Simulation summary

At the DFT-r2SCAN level, AuPdFe (I4mm) shows a volume of 15.0 Å³/atom.
According to r2SCAN+rVV10, Ba2MgPt3Sb4 (P-4m2) has an absorption of a small sphere in water (400 to 700 nm) of 18 μm²/μm³ and an absorption of a small sphere in water (700 to 1350 nm) of 9.9 μm²/μm³.
According to DFT-r2SCAN, Zn3Zr12Sc (P4/mmm) has a colour CIELAB (L*) of 81, a colour CIELAB (a*) of 3, a colour CIELAB (b*) of 2 and a colour CIELAB (C*) of 3.
According to DFT-r2SCAN, Sn4AuNi3Y2 (P-4m2) has an electrons per atom (filled shells, Y 4d) of 2.1, a band centre from the Fermi level (filled shells, Y 4d) of -2.36 eV, an electrons per atom (filled shells, Ni 3d) of 9.0, a band centre from the Fermi level (filled shells, Ni 3d) of -1.87 eV, an electrons per atom (filled shells, Au 5d) of 9.6 and a band centre from the Fermi level (filled shells, Au 5d) of -5.42 eV.
At the DFT-r2SCAN level, La2Pt2GeAs (P-6m2) shows a resistivity times mean free path along worst axis of 34.2 ×10⁻¹⁶ Ω m².
At the r2SCAN+rVV10 level, RbSH (R3m) shows a hole mass (in the ab plane) of 2.0 m_e and a hole mass (along c) of 1.8 m_e.
According to DFT-r2SCAN, Pd3Sn2Se2 (R-3m) has a states at the Fermi level per eV per atom of its element (Pd 4d) of 0.47, a states at the Fermi level per eV per atom of its element (Sn 5s) of 0.16, a states at the Fermi level per eV per atom of its element (Sn 5p) of 0.24 and a states at the Fermi level per eV per atom of its element (Se 4p) of 0.54.
At the DFT-r2SCAN level, Zr3PdPt2InAl2 (Amm2) shows a states at the Fermi level of 0.26 per eV per atom.
At the DFT-r2SCAN level, Sc6SbP2Se3 (C2/m) shows an elastic constant (C44) of 79.0 GPa, an elastic constant (C55) of 50.3 GPa, an elastic constant (C66) of 47.4 GPa, an elastic constant (C15) of 10.9 GPa, an elastic constant (C25) of -5.7 GPa and an elastic constant (C35) of -4.5 GPa.
At the DFT-r2SCAN level, CeRu2Al10 (Cmcm) shows an absorption of a small sphere in water (400 to 700 nm) of 10 μm²/μm³ and an absorption of a small sphere in water (700 to 1350 nm) of 3.4 μm²/μm³.
At the DFT-HSE06 level, VLiNaBr6 (C2) shows a theoretical least direct gap of 1.53 eV.
According to r2SCAN+SOC, CaSnP2O8 (C2/c) has a valence spin splitting of 0.00 meV, a valence spin splitting coefficient α of 0.00 eV Å, a conduction spin splitting of 0.00 meV and a conduction spin splitting coefficient α of 0.00 eV Å.
According to DFT-r2SCAN, Rh6Mn2B (Fm-3m) has a mean Bader charge (Mn) of 0.95 e, a mean Bader charge (Rh) of -0.36 e and a mean Bader charge (B) of 0.25 e.
According to r2SCAN+rVV10 shifted to the HSE06 gap, ZnHgK2Br6 (R3) has an onset of direct absorption at 1 per μm of 3.24 eV, a theoretical onset above band gap of 0.01 eV, an onset of direct absorption at 10 per μm of 3.67 eV, a direct absorption at 589 nm of 0.00 per μm and an efficiency of an ideal solar cell 0.5 μm thick by direct absorption of 2.6 %.
According to DFT-r2SCAN, AuPtScY (P4mm) has an electrons per atom (filled shells, Y 4d) of 2.1, a band centre from the Fermi level (filled shells, Y 4d) of -2.76 eV, an electrons per atom (filled shells, Sc 3d) of 1.8, a band centre from the Fermi level (filled shells, Sc 3d) of -2.71 eV, an electrons per atom (filled shells, Pt 5d) of 9.0 and a band centre from the Fermi level (filled shells, Pt 5d) of -3.57 eV.
At the r2SCAN+rVV10 level, C8H12CuN4O6V2 (P21/c) shows a theoretical band gap of 1.76 eV.
According to DFT-r2SCAN, BeS (P63mc) has an electron mass (in the ab plane) of 0.41 m_e and an electron mass (along c) of 0.96 m_e.
At the DFT-r2SCAN level, SnAg2Pd3 (Cmmm) shows a formation energy of -0.29 eV/atom.
According to DFT-r2SCAN, VNbCP (P63mc) (remark: metallic, and in good metals electrons carry most of the heat) has a bulk over shear modulus of 1.53, a longitudinal sound speed of 8.33 km/s, a transverse sound speed of 4.92 km/s, a mean sound speed of 5.45 km/s, a Debye temperature of 702 K and a minimum lattice thermal conductivity of 1.9 W/(m K).
According to DFT-r2SCAN, ZnRuCa2N (P4/mmm) has an electrons per atom (filled shells, Ru 4d) of 7.3, a band centre from the Fermi level (filled shells, Ru 4d) of -2.03 eV, an electrons per atom (filled shells, Zn 3d) of 10, a band centre from the Fermi level (filled shells, Zn 3d) of -7.27 eV, an electrons per atom (filled shells, N 2p) of 4.3 and a band centre from the Fermi level (filled shells, N 2p) of -4.48 eV.
At the DFT-r2SCAN level, Al6Ir5 (Immm) shows a mean Bader basin volume (Ir) of 25.5 Å³ and a mean Bader basin volume (Al) of 4.9 Å³.
According to r2SCAN+rVV10, C8H11FN6O7 (Cc) has a nearest neighbours (H–O) of 0.98 Å, a nearest neighbours (H–N) of 1.02 Å, a nearest neighbours (C–H) of 1.08 Å, a nearest neighbours (C–O) of 1.22 Å, a nearest neighbours (O–N) of 1.23 Å and a nearest neighbours (C–N) of 1.32 Å.
At the r2SCAN+U shifted to the HSE06 gap level, K2NiF4-type CoLa2O4 shows a theoretical onset above band gap of 1.22 eV, an onset of direct absorption at 10 per μm of 4.42 eV, a direct absorption at 589 nm of 0.00 per μm and an efficiency of an ideal solar cell 0.5 μm thick by direct absorption of 2.0 %.
At the DFT-r2SCAN level, CuPdSr2P2 (P-6m2) shows a mean Bader basin volume (Sr) of 18.4 Å³, a mean Bader basin volume (Pd) of 22.5 Å³, a mean Bader basin volume (Cu) of 17.5 Å³ and a mean Bader basin volume (P) of 25.8 Å³.
According to DFT-r2SCAN, Hf2Co2In (Immm) has a states at the Fermi level of 0.55 per eV per atom.
At the r2SCAN+rVV10 level, PtK3P2 (C2/c) shows an absorption of a small sphere in water (400 to 700 nm) of 8.4 μm²/μm³ and an absorption of a small sphere in water (700 to 1350 nm) of 4.6 μm²/μm³.
According to DFT-r2SCAN, SrCoNi (Imma) has a colour CIELAB (L*) of 79, a colour CIELAB (a*) of 0.00, a colour CIELAB (b*) of 6 and a colour CIELAB (C*) of 6.
According to DFT-r2SCAN, Mn2SrGe2 (I4/mmm) has a shear modulus of 50.6 GPa, a Young's modulus of 120 GPa, a Poisson ratio of 0.18, a density of 5.62 g/cm³, a hydrostatic bulk modulus of 63.1 GPa and a universal anisotropy index of 0.17.
According to DFT-r2SCAN, KCu2NbS4 (Ama2) has a field gradient Vzz (K) of -0.59 ×10²¹ V/m², a field gradient's asymmetry (K) of 0.11, a quadrupole coupling size (K) of 0.856 MHz, a highest NQR line (K) of 0.429 MHz, a field gradient Vzz (Nb) of -4.43 ×10²¹ V/m² and a field gradient's asymmetry (Nb) of 0.13.
According to DFT-r2SCAN, InNi4Ti5 (P4/m) has an electrons per atom (filled shells, Ti 3d) of 2.9, a band centre from the Fermi level (filled shells, Ti 3d) of -1.91 eV, an electrons per atom (filled shells, Ni 3d) of 8.8, a band centre from the Fermi level (filled shells, Ni 3d) of -2.52 eV, an electrons per atom (filled shells, In 5s) of 1.2 and a band centre from the Fermi level (filled shells, In 5s) of -6.48 eV.
According to DFT-r2SCAN, Co6ErGe6 (P6/mmm) has a permittivity at 633 nm (ε1) of 6.6 and a permittivity at 633 nm (ε2) of 15.
At the DFT-r2SCAN level, ErPt2 (Fd-3m) shows a states at Fermi level with spin-orbit coupling of 0.49 per eV per atom.